[PBE+D3(BJ)] 2H-WSe2: mean electron mass = 0.44 electron masses
[DFT-r2SCAN] hexagonal BaAlGe in P-6m2 (remark: without LO-TO splitting): top optical phonon = 344 cm⁻¹
[DFT-PBEsol] trigonal YScAlN3 in P3m1, +1.5% (0001) biaxial strain, out-of-plane dimension fixed: lowest optical phonon at the zone centre (negative if imaginary) = 140.2 cm⁻¹
[MACE-MPA-0 (machine-learned potential)] SnPbSSe in R3m: energy of formation = -0.48 eV per atom
[SevenNet-l3i5 (machine-learned potential)] rhombohedral Ti3GaO6 in R3 (remark: without LO-TO splitting): top optical phonon = 529 cm⁻¹
[DFT-PBE] rhombohedral Lu5Mn6Co13 in R-3m: lattice constant a = 4.883 Å, lattice constant c = 48.25 Å
[DFT-PBEsol] In4Al2P5Sb in Pm (remark: doubtful: the gap is so narrow that the bands may be inverted): mean electron mass = 0.09 electron masses
[PET-OMat-S (machine-learned potential)] NaLiAu2Se2 in P4mm (remark: without LO-TO splitting): top optical phonon = 215 cm⁻¹
[DFT (LDA)] HgZnS2 in R3m (remark: without LO-TO splitting): top optical phonon = 341 cm⁻¹
[MACE-MPA-0 (machine-learned potential)] Ir8GeSi7 in R3: elastic constant C44 = 98.52 GPa, Poisson's ratio (Hill average) = 0.331, longitudinal speed of sound in a polycrystal = 5.452 km/s, transverse speed of sound in a polycrystal = 2.738 km/s, elastic Debye temperature = 385.1 K
[DFT-PBEsol] monoclinic SnGeSi4O12 in C2, (001) plane strained biaxially by -0.8%: lattice constant a = 8.809 Å, lattice constant b = 4.864 Å, lattice constant c = 11.27 Å, density = 3.410 g/cm³, mean distance to the nearest neighbour = 1.651 Å, shortest distance from Ge to its first shell of neighbours = 1.741 Å
[DFT-PBEsol] monoclinic AgGaSeTe in Cc: volume = 27.0 Å³ per atom